- Cd2Ru2O7 (Fd-3m): HSE calculated bandgap energy 1.49 eV
- CoNiIr2 (I-4m2, No. 119): r²SCAN calculated bandgap energy 0.00 eV
- CuSbTeSe (P3m1): HSE calculated bandgap energy 1.02 eV
- MgHgSe2 (I-42d): HSE calculated bandgap energy 1.69 eV